Simulation summary

crystal; symmetry; system; theory; remark; result
Zr2AuGe2(100) surface; P4/mbm; 6.8 Å film; r2SCAN meta-GGA; -; E_vac − E_F 3.43 eV
Fe2Co; P-6m2; -; MS0; -; electronic DOS in a window of about ±0.4 eV centered on the Fermi energy 1.506 states/eV per atom
PtSnSe; Pca21; (100) surface, 9.4 Å film; GGA-PBEsol; -; "nearest-neighbor distance averaged over all atoms 2.515 angstrom; distance between the top and bottom atomic planes of the slab 7.819 angstrom; shortest interatomic distance 2.432 angstrom"
In2Ga2SeTe3; P3m1; Pb-for-In substitution (Pb(In)) (site 1 of 2), 1 in 8; MACE-MPA-0+D3(BJ) (machine-learned potential); -; ΔE_sub 0.56 eV
ZrTaC2(100) surface; P4/nmm; 9.6 Å film; GGA-PBEsol; -; specific surface energy 3.46 J m-2
Nb2V3Ru3; Cmmm; -; MS-PBEl; -; theoretical E_g 0.00 eV
Si2GeSn; P2/m; (100) surface, 6.7 Å film, hydrogen-capped; HSE06 hybrid DFT; -; ionisation energy 4.65 eV
V2MoFe; Pmma; -; PET-OMat-S (machine-learned potential); -; "shear modulus (VRH average) 81.28 GPa; aggregate Young's modulus Y (VRH) 215.3 GPa; maximum phonon frequency at Γ (simulation cell) 304.8 cm^-1; ν_H 0.324; speed of sound (longitudinal, polycrystalline) 6.272 km/s; transverse sound velocity v_t of the polycrystalline aggregate 3.198 km/s"
V5Al3; I-4m2; -; GGA-PBEsol; -; bulk modulus K 163 GPa
Li4CuBr5; R3m; -; r2SCAN meta-GGA; -; "theoretical largest spacing between adjacent energy levels near the Fermi level 2.043 eV; theoretical electronic gap between occupied and empty levels 2.043 eV"
perovskite YRuO3(001) surface; -; 7.7 Å film; HSE06 hybrid DFT; doubtful; electron affinity χ 4.02 eV
Hf2CSb; R-3m; B substituting for C, 1 in 7; HSE06 hybrid DFT; -; electronic DOS in a window of about ±0.4 eV centered on the Fermi energy 0.440 states/eV per atom